First-principles data

wurtzite zinc monosulfide | PBEsol+U | lowest q = 0 optical phonon frequency ν_opt (minus sign if imaginary) 74.70 cm⁻¹ | ε∞ (isotropic average) 5.586 | polarization-averaged long-wavelength refractive index 2.364 | signed birefringence (nε − nω) 0.025; vs expt.: ZnS (cubic, F-43m): refractive index = 2.35 (at 633 nm, bulk); ZnS (phase not stated): electronic permittivity = 5.13; ZnS (wurtzite, P63mc): size of the birefringence = 0.004 (single crystal, at 1400 nm)
InGaPSb (space group R3m), on the lattice of InGaAsSb | GGA-PBEsol | lowest q = 0 optical phonon frequency ν_opt (minus sign if imaginary) 32.56 cm⁻¹